Simulation summary

| crystal | space group | theory | result |
|---|---|---|---|
| triclinic C₂₄H₄₆Cl₂P₂Pd | #2 | r²SCAN+rVV10 | elastic constant (C24) 0.9 GPa; elastic constant (C25) 1.4 GPa; elastic constant (C26) -3.8 GPa; elastic constant (C34) -0.2 GPa; elastic constant (C35) 0.8 GPa; elastic constant (C36) -1.1 GPa |
| Mn2Fe3Ge | I41/amd | r²SCAN | elastic constant (C11) 194 GPa; elastic constant (C12) 158 GPa; elastic constant (C13) 90.6 GPa; elastic constant (C33) 178 GPa; elastic constant (C44) 91.6 GPa; elastic constant (C66) 148 GPa |
| D022 Pd₃Tl | - | r²SCAN | elastic constant (C11) 193 GPa; elastic constant (C12) 114 GPa; elastic constant (C13) 140 GPa; elastic constant (C33) 176 GPa; elastic constant (C44) 67.0 GPa; elastic constant (C66) 44.2 GPa |
| orthorhombic Ag₃Au₂Zn | #65 | r²SCAN | elastic constant (C11) 139 GPa; elastic constant (C12) 121 GPa; elastic constant (C13) 105 GPa; elastic constant (C22) 141 GPa; elastic constant (C23) 101 GPa; elastic constant (C33) 147 GPa |
| Ba2BiScO6 | Fm-3m | r²SCAN | elastic constant (C11) 259 GPa; elastic constant (C12) 77.1 GPa; elastic constant (C44) 87.0 GPa |
| Rh4Sn3Sb | Pm | r²SCAN | elastic constant (C46) -0.4 GPa |
| triclinic Cu₂C₄N₂H₄SI₂ | #2 | r²SCAN+rVV10 | elastic constant (C11) 25.2 GPa; elastic constant (C12) 15.5 GPa; elastic constant (C13) 11.5 GPa; elastic constant (C22) 45.5 GPa; elastic constant (C23) 12.8 GPa; elastic constant (C33) 25.0 GPa |
| cubic Al₁₂Si | #204 | r²SCAN | elastic constant (C11) 119 GPa; elastic constant (C12) 59.5 GPa; elastic constant (C44) 31.2 GPa |